Simulation summary

Al2Ti (space group I4_1/amd), -2.4% biaxial strain in the (100) plane by DFT-HSE06 => theoretical band gap 0.00 eV
SnGe3 (space group R3m), at 0.5 GPa by DFT-PBEsol => V/N 25.5 A^3/atom
Pd2Co2Fe3Mn3 (space group P4mm) by DFT-PBEsol => total magnetic moment per atom 1.93 μ_B/atom
BaNi3Si (space group P4/nmm) by r²SCAN+rVV10 => D(E) averaged from about 0.2 eV below to about 0.2 eV above EF 0.703 states/eV per atom
IrLa4O7 (space group C2/m), -4.5% uniaxial strain along [010] by DFT-r2SCAN => D(E) averaged from about 0.4 eV below to about 0.4 eV above EF 0.116 states/eV per atom, strain energy per atom 26.64 meV atom⁻¹, σ_uniaxial (tensile > 0) -12.52 GPa
Ni3CoRu4 (space group Imm2), at 5 GPa by DFT-r2SCAN => total magnetic moment per atom 0.19 μ_B/atom
BiPbSe2F (space group P4/nmm) by WC => photon energy at which the absorption coefficient reaches 10 μm⁻¹ 1.059 eV, reflectivity at 589 nm 49.24 %, index of refraction n for 589 nm light 3.482, optical extinction coefficient at a wavelength of 589 nm 2.712, index of refraction n for 193 nm light 1.074, optical extinction coefficient at a wavelength of 193 nm 1.691
TaLaSrBaO6 (space group Cm), -1.5% uniaxial strain along [001] by mBJ => theoretical minimum direct band gap 5.199 eV